We ran r2SCAN+rVV10 on C6H12CuN2O4 (space group P2_1/c, no. 14) and found that its closest N–H contact distance is 1.03 Å, its closest H–C contact distance is 1.09 Å, its closest C–O contact distance is 1.24 Å and its closest Cu–O contact distance is 1.97 Å.
When Rh3PtIn4 (space group I4/mmm, no. 139) is calculated with r2SCAN meta-GGA, the closest Rh–In contact distance is 2.78 Å and the closest Pt–In contact distance is 2.80 Å.